DFT results

1. GaAl5N6 (Amm2): LAK electron effective mass 0.33 m_e
2. trigonal PtSnS₄ (P3m1): PBE electron effective mass 0.55 m_e
3. monoclinic AlGa₂N₃ (Cm): AM05 electron effective mass 0.22 m_e
4. rhombohedral AlInCdO₄ (R3m): PBE electron effective mass 0.21 m_e
5. monoclinic AlNbO4 (C2/m), +3.6% shear strain between [001] and [010]: PBEsol (remark: doubtful) electron effective mass 1.30 m_e
6. BaSrF2Cl2 (Imma), -0.5% uniaxial strain along [010]: PBE electron effective mass 0.59 m_e
7. monoclinic ordered Ta₀.₇₅Nb₀.₂₅N (C2): mBJ (remark: doubtful) electron effective mass 0.49 m_e
8. trigonal Al₄TeSeS₂ (P3m1): r2SCAN+D3(BJ) electron effective mass 0.71 m_e